PtSSe (Se-Pt-S from the top) on SnS₂ in the AbC CbA stacking, stacking notation starts at the bottom, capitals mark anions, common in-plane lattice imposed on the layers / rev-vdW-DF2 (remark: not checked against measurements; sensitive to the choice of valence shells) / ΔE vs. AbC AcB stacking: 83.62 meV per unit cell / perpendicular distance between facing atomic planes of neighbouring layers: 3.582 Å